r²SCAN+rVV10 run on LaYO3(110) [Pnma]/SrZnO2(001) [Pnma] finished: interface separation energy = 1.60 J/m2, shortest distance across the interface = 2.11 Å, interface dipole (ID) = -1.95 eV
r²SCAN+rVV10 run on HoAuSn(110) [F-43m]/RbTbS2(10-11) [R-3m] finished: interface separation energy = 0.998 J/m2, shortest distance across the interface = 2.66 Å, interface dipole (ID) = 1.94 eV
r²SCAN+rVV10 run on R-3m KHoS2(10-14) on Pbam PbZrO3(100) finished: interface separation energy = 0.837 J/m2, shortest distance across the interface = 2.17 Å, interface dipole (ID) = -0.598 eV
r²SCAN+rVV10 run on Fm-3m Fe3Si(111) on Pnma NiSi(001) finished: interface separation energy = 4.46 J/m2, shortest distance across the interface = 2.28 Å, work function difference (film minus the substrate) = -0.762 eV
r²SCAN+rVV10 run on TiIr3(110) [Pm-3m]/Pd(110) [Fm-3m], coincidence cell 3 finished: interface separation energy = 5.45 J/m2, shortest distance across the interface = 2.68 Å, work function difference (film minus the substrate) = -0.119 eV
r²SCAN+rVV10 run on YScO3(001) [Pnma]/NaCl(110) [Fm-3m], coincidence cell 3 finished: interface separation energy = 1.01 J/m2, shortest distance across the interface = 2.32 Å, interface dipole (ID) = 0.504 eV
r²SCAN+rVV10 run on Pm-3m RuAl(100) on C2/c Bi2Se3O10(11-1) (remark: this method failed a lab check: work of separation) finished: interface separation energy = 2.15 J/m2
r²SCAN+rVV10 run on TeO2(101) [P4_12_12]/B(10-11) [R-3m] finished: interface separation energy = 2.99 J/m2, shortest distance across the interface = 1.45 Å, interface dipole (ID) = -1.19 eV
r²SCAN+rVV10 run on Ca(100) [Fm-3m]/LaCuOS(001) [P4/nmm], coincidence cell 2 (remark: this method failed a lab check: work of separation) finished: interface separation energy = 2.55 J/m2
r²SCAN+rVV10 run on RuTe2(100) [Pa-3]/ThOTe(001) [P4/nmm] finished: interface separation energy = 0.263 J/m2, shortest distance across the interface = 3.54 Å, interface dipole (ID) = -0.0604 eV
r²SCAN+rVV10 run on Ni3Ge(100) [Pm-3m]/CsPbF3(100) [Pm-3m], coincidence cell 2 (remark: this method failed a lab check: work of separation) finished: interface separation energy = 0.712 J/m2
r²SCAN+rVV10 run on W(110) [Im-3m]/ScPt(110) [Pm-3m] finished: interface separation energy = 3.70 J/m2, shortest distance across the interface = 2.55 Å, work function difference (film minus the substrate) = 1.39 eV
r²SCAN+rVV10 run on LaGaO3(110) [Pnma]/BeO(0001)B [P6_3mc], coincidence cell 2 finished: interface separation energy = 1.98 J/m2, shortest distance across the interface = 1.58 Å, interface dipole (ID) = -1.95 eV
r²SCAN+rVV10 run on RbCaF3(100) [Pm-3m]/BaSnO3(100) [Pm-3m] finished: interface separation energy = 1.27 J/m2, shortest distance across the interface = 2.05 Å, interface dipole (ID) = -1.16 eV
r²SCAN+rVV10 run on In(110) [I4/mmm]/LaS(100) [Fm-3m], coincidence cell 2 finished: interface separation energy = 1.15 J/m2, shortest distance across the interface = 3.38 Å, work function difference (film minus the substrate) = 2.07 eV
r²SCAN+rVV10 run on ZnS(100) [F-43m]/RbCl(100) [Fm-3m], coincidence cell 2 finished: interface separation energy = 0.381 J/m2, shortest distance across the interface = 2.36 Å, interface dipole (ID) = 1.44 eV
r²SCAN+rVV10 run on ZnTe(110) [F-43m]/InN(11-20) [P6_3mc] finished: interface separation energy = 1.00 J/m2, shortest distance across the interface = 1.91 Å, interface dipole (ID) = 0.0499 eV
r²SCAN+rVV10 run on Nb3B4(001) [Immm]/Cr3Si(100) [Pm-3n] finished: interface separation energy = 5.65 J/m2, shortest distance across the interface = 2.31 Å, work function difference (film minus the substrate) = 0.176 eV
r²SCAN+rVV10 run on RbSmO2(0001) [R-3m]/NbBO4(100) [I4_1/amd] finished: interface separation energy = 0.399 J/m2, shortest distance across the interface = 2.89 Å, interface dipole (ID) = -3.22 eV
r²SCAN+rVV10 run on Pm-3m Ti3AlN(100) on P-6m2 WC(10-10) finished: interface separation energy = 4.96 J/m2, shortest distance across the interface = 2.17 Å, work function difference (film minus the substrate) = -1.76 eV
r²SCAN+rVV10 run on La2Pd2O5(110) [P4_2/m]/TiO2(101) [P4_2/mnm] finished: interface separation energy = 1.87 J/m2, shortest distance across the interface = 1.87 Å, interface dipole (ID) = -1.66 eV
r²SCAN+rVV10 run on TiN(001) coating on La2O3(0001) (remark: this method failed a lab check: a work of adhesion's change between two substrates) finished: work of interfacial separation per unit area = 0.910 J/m2, work of adhesion W_ad (at most 2γ_metal) = 0.905 J/m2, wetting angle θ = 119 deg
r²SCAN+rVV10 run on Pt(001) coating on NaF(110) (remark: this method failed a lab check: a work of adhesion's change between two substrates) finished: work of interfacial separation per unit area = 0.720 J/m2, work of adhesion W_ad (at most 2γ_metal) = 0.723 J/m2, wetting angle θ = 135 deg
r²SCAN+rVV10 run on La4Ti3O12(10-14) [R-3]/CuBSe2(101) [I-42d] finished: interface separation energy = 1.10 J/m2, shortest distance across the interface = 1.37 Å, interface dipole (ID) = -1.84 eV